{"formula": "SnTi₂TaSe₈", "sg": "P3m1, #156", "case": "V_{Se}× center (site 2 of 8), vs. pure elements, 36 atoms/cell", "xc": "MS-B86bl", "remark": "doubtful: it includes the strain energy of another functional's geometry", "energy of formation [eV]": 0.75}
{"formula": "Zn₆Ir₂Mg (112̄0)", "sg": "R3̄m, #166", "case": "14.6 Å slab", "xc": "r2SCAN+SOC", "density of states N(E) averaged over approximately EF ± 0.2 eV [states/eV per atom]": 0.318}
{"formula": "HgCd₂MgS₄", "sg": "I4̄2m, #121", "case": "As_{S} center, substituted fraction x = 1/16", "xc": "r²SCAN", "a-axis length [Å]": 5.795, "c-axis lattice parameter [Å]": 11.91, "avg. dopant–NN distance (4 neighbors) [Å]": 2.591, "per-atom volume change ΔV/V0 [%]": 0.767}
{"formula": "Ga₂In₂As₃Sb", "sg": "Pmm2, #25", "case": "Sb_{Ga}× center (next to 2 As and 2 Sb), vs. pure elements, 32 atoms/cell", "xc": "PET-OMat-S+D3(BJ) (machine-learned potential)", "energy of formation [eV]": 1.44}
{"formula": "Ti5In4", "sg": "I4/mmm", "xc": "r²SCAN", "a-axis length [Å]": 10.20, "c-axis lattice parameter [Å]": 3.283, "crystal density [g/cm3]": 6.794, "mean nearest-neighbor separation [Å]": 2.865, "min. internuclear distance [Å]": 2.811}
{"formula": "In₄NPAs₂", "sg": "Pmm2, #25", "case": "Sn_{In} center (next to 1 N), substituted fraction x = 1/16", "xc": "HSE", "remark": "doubtful: it includes the strain energy of another functional's geometry", "ΔE_sub [eV]": 0.61}
{"formula": "pseudo-hollandite Cr₅TlS₈", "case": "V_{S}× center (site 3 of 4), vs. pure elements, 28 atoms/cell", "xc": "r2SCAN+rVV10", "remark": "not the ground state; doubtful: it includes the strain energy of another functional's geometry", "energy of formation [eV]": 3.06}
{"formula": "TaPt2Pd", "sg": "Pmmn", "case": "(100) surface, 13.6 Å film", "xc": "HISS", "work function Φ [eV]": 4.99}
{"formula": "BaTeI", "sg": "Immm, #71", "xc": "HSE", "a-axis length [Å]": 4.904, "lattice parameter b [Å]": 6.724, "c-axis lattice parameter [Å]": 16.30, "crystal density [g/cm3]": 4.841, "mean nearest-neighbor separation [Å]": 3.261, "min. internuclear distance [Å]": 2.771}
{"formula": "TiNb2Mo4Al", "sg": "R-3m", "case": "(10-10) surface, 5.2 Å film", "xc": "PET-OMat-S (machine-learned potential)", "surface formation energy [J m⁻²]": 2.33}
{"formula": "CuNiPd (110)", "sg": "I4mm, #107", "case": "3.7 Å slab", "xc": "GGA-PBEsol", "total magnetic moment per atom [μ_B/atom]": 0.31}
{"formula": "Ag₃Pd₅ (110)", "sg": "Fmmm, #69", "case": "4.5 Å slab", "xc": "HSE", "remark": "doubtful: it includes the strain energy of another functional's geometry", "surface formation energy [J m⁻²]": 1.09}
{"formula": "Ge5C3", "sg": "I-42m", "xc": "GFN1-xTB (tight binding)", "bulk modulus B [GPa]": 122}
{"formula": "Mo₂V (001)", "sg": "Cmcm, #63", "case": "13.0 Å slab", "xc": "HSE", "calculated bandgap [eV]": 0.00}
{"formula": "AlB₇N₄P₄", "sg": "Cm, #8", "xc": "r2SCAN+D4", "density of states N(E) averaged over approximately EF ± 0.4 eV [states/eV per atom]": 0.060}
{"formula": "Ag₂Co₄NbTi", "sg": "P4̄m2, #115", "case": "Ta_{Nb} center, substituted fraction x = 1/4", "xc": "PBEsol+DMFT", "long-time d-shell moment in the paramagnet (maximum over sites) [Bohr magnetons]": 0.333, "maximum short-time (τ = 0) d-shell moment [Bohr magnetons]": 1.767}
{"formula": "AlInPd₂Ba", "sg": "Cmme, #67", "case": "Sr_{Ba} center, substituted fraction x = 1/6", "xc": "r²SCAN", "density of states N(E) averaged over approximately EF ± 0.4 eV [states/eV per atom]": 0.497}
{"formula": "V₂Ti", "sg": "P6₃/mmc, #194", "xc": "GGA-PBEsol", "average volume per atom [Å3/atom]": 14.3}
{"formula": "SnCaBa (001)", "sg": "Pnma, #62", "case": "9.6 Å slab", "xc": "r²SCAN", "ionization potential [eV]": 2.38}
{"formula": "V₂TiWO₈", "sg": "Cmmm, #65", "case": "Ta_{V} center, substituted fraction x = 1/4", "xc": "r²SCAN", "a-axis length [Å]": 6.561, "lattice parameter b [Å]": 6.644, "c-axis lattice parameter [Å]": 5.918, "avg. dopant–NN distance (6 neighbors) [Å]": 1.984, "per-atom volume change ΔV/V0 [%]": 2.569}
{"formula": "Sc2FeSiGe", "sg": "C2/m", "xc": "r²SCAN", "density of states N(E) averaged over approximately EF ± 0.4 eV [states/eV per atom]": 0.588, "VRH shear modulus G [GPa]": 78.56, "Young's modulus (Voigt–Reuss–Hill average) [GPa]": 194.0, "νH": 0.235, "longitudinal wave speed cL in a polycrystal [km/s]": 6.749, "polycrystalline transverse sound velocity [km/s]": 3.973}
{"formula": "Zn₅Cu₄Rh (110)", "sg": "P4/mmm, #123", "case": "8.3 Å slab", "xc": "r²SCAN", "mean nearest-neighbor separation [Å]": 2.531, "slab thickness d between the centres of the outermost atoms [Å]": 6.784, "min. internuclear distance [Å]": 2.503}
{"formula": "Bi₃InTe₄ (100)", "sg": "I4/mmm, #139", "case": "6.4 Å slab", "xc": "r2SCAN+D4", "work function Φ [eV]": 3.88}
{"formula": "Pb2CdO2I2", "sg": "C2/m", "case": "sheet, 1 layer", "xc": "HSE", "remark": "doubtful", "hole eff. mass (directional harmonic avg.) [m0]": 0.734}
{"formula": "Ni₂LiCo₆Zr₆", "sg": "Immm, #71", "xc": "PET-OMat-S (machine-learned potential)", "polycrystalline transverse sound velocity [km/s]": 2.049, "Debye temperature ΘD from the average sound velocity [K]": 277.8}
{"formula": "Pb₇S₂Se₃Te₂", "sg": "P1̄, #2", "case": "Br_{Se} center (site 1 of 2), substituted fraction x = 1/6", "xc": "N12", "calculated maximum bandgap in the neighbourhood of the Fermi energy [eV]": 0.528, "calculated HOMO-LUMO gap [eV]": 0.000}
{"formula": "PdAu8", "sg": "I4/mmm", "case": "(110) surface, 6.1 Å film", "xc": "GGA-PBEsol", "remark": "doubtful", "density of states N(E) averaged over approximately EF ± 0.2 eV [states/eV per atom]": 0.340}
{"formula": "CrCsSe₂ (112̄0)", "sg": "R3̄m, #166", "case": "7.7 Å slab", "xc": "HSE", "largest local magnetic moment (spin contribution) [Bohr magnetons]": 3.303}
{"formula": "TaZrSe₂Te₂", "sg": "P3̄m1, #164", "case": "Ta_{Te}× center, vs. pure elements, 24 atoms/cell", "xc": "HSE06+D3(BJ)", "remark": "doubtful: it includes the strain energy of another functional's geometry", "energy of formation [eV]": 3.60}
{"formula": "Cu₄Ag (110)", "sg": "P4/nmm, #129", "case": "7.6 Å slab", "xc": "HSE", "work function Φ [eV]": 4.35}
{"formula": "BiCaBa₂O₆", "sg": "R3̄, #148", "case": "V_{O}× center, vs. pure elements, 30 atoms/cell", "xc": "WC", "remark": "doubtful: it includes the strain energy of another functional's geometry", "energy of formation [eV]": -0.42}
{"formula": "RbBr₂Cl (010)", "sg": "Cm, #8", "case": "12.8 Å slab", "xc": "GGA-PBEsol", "surface formation energy [J m⁻²]": 0.07}